{"formula": "Ba2SrAg", "sg": "Pnma", "xc": "DFT (PBEsol)", "electronic density of states near the Fermi level (within about 0.4 eV) [states/eV per atom]": 1.161}
{"formula": "trigonal PdSn₆Bi₂", "sg": "No. 157", "case": "neutral bismuth vacancy, cell size N_atoms = 27", "xc": "DFT (PBEsol)", "electronic density of states near the Fermi level (within about 0.4 eV) [states/eV per atom]": 0.467}
{"formula": "orthorhombic lanthanum copper oxide", "sg": "No. 64", "case": "nitrogen replacing oxygen (6-fold site), 1 of 16 replaced", "xc": "HSE06 hybrid DFT", "electronic density of states near the Fermi level (within about 0.4 eV) [states/eV per atom]": 0.110}
{"formula": "Ta3V2N5", "sg": "P-6m2", "case": "neutral Ta vacancy (site 1 of 2), 40-atom cell", "xc": "HISS", "electronic density of states near the Fermi level (within about 0.4 eV) [states/eV per atom]": 0.113}
{"formula": "tetragonal NbCu₂Zn₃", "sg": "No. 123", "case": "tin replacing zinc (14-fold site), 1 of 12 replaced", "xc": "r²SCAN+SOC", "electronic density of states near the Fermi level (within about 0.4 eV) [states/eV per atom]": 0.325}
{"formula": "tetragonal Cu₂RhAl₃", "sg": "No. 123", "xc": "r2SCAN meta-GGA", "electronic density of states near the Fermi level (within about 0.4 eV) [states/eV per atom]": 0.312}
{"formula": "tetragonal CdSnS₂", "sg": "No. 123", "case": "indium replacing tin, 1 of 8 replaced", "xc": "HSE06 hybrid DFT", "electronic density of states near the Fermi level (within about 0.4 eV) [states/eV per atom]": 0.122}
{"formula": "tetragonal Zr₃PdHg₄", "sg": "No. 139", "xc": "r2SCAN meta-GGA", "electronic density of states near the Fermi level (within about 0.4 eV) [states/eV per atom]": 0.862, "Hill-averaged shear modulus G_H [GPa]": 33.29, "polycrystalline Young's modulus (Hill) [GPa]": 90.82, "Poisson's ratio (Hill)": 0.364, "polycrystalline longitudinal elastic wave velocity v_l [km/s]": 3.619, "polycrystalline transverse sound velocity [km/s]": 1.673}
{"formula": "tetragonal La₂Sc₂Bi₂P", "sg": "No. 139", "case": "neutral phosphorus-on-bismuth antisite defect, cell size N_atoms = 35", "xc": "r²SCAN+SOC", "electronic density of states near the Fermi level (within about 0.4 eV) [states/eV per atom]": 0.840}
{"formula": "Hf2Zn", "sg": "I4/mmm", "case": "Ti substituting for Hf, 1 in 18", "xc": "AM05", "electronic density of states near the Fermi level (within about 0.4 eV) [states/eV per atom]": 0.746}
{"formula": "TiMoSe2Te2", "sg": "P3m1", "case": "As substituting for Se (next to 3 Ti), 1 in 8", "xc": "DFT-LDA", "electronic density of states near the Fermi level (within about 0.4 eV) [states/eV per atom]": 0.402}
{"formula": "monoclinic PtTaNbS₄Se₂", "sg": "No. 8", "xc": "HSEsol", "electronic density of states near the Fermi level (within about 0.4 eV) [states/eV per atom]": 0.114}
{"formula": "trigonal VNiSi", "sg": "No. 156", "xc": "DFT (PBEsol)", "electronic density of states near the Fermi level (within about 0.4 eV) [states/eV per atom]": 0.763, "near-E_F spin polarization [%]": -2.67, "maximum atom-resolved spin moment [μB]": 0.377}
{"formula": "L12 Ni₃In", "case": "aluminum replacing indium, 1 of 8 replaced", "xc": "DFT (PBEsol)", "electronic density of states near the Fermi level (within about 0.4 eV) [states/eV per atom]": 1.111, "near-E_F spin polarization [%]": -27.57, "net magnetic moment of the simulation cell (spin only) [μB]": 5.675, "maximum atom-resolved spin moment [μB]": 0.279}
{"formula": "monoclinic TaPtTe₅", "sg": "No. 11", "xc": "rVV10", "electronic density of states near the Fermi level (within about 0.4 eV) [states/eV per atom]": 0.311}
{"formula": "fluorite-type nickel disilicide", "xc": "rVV10", "electronic density of states near the Fermi level (within about 0.4 eV) [states/eV per atom]": 0.350}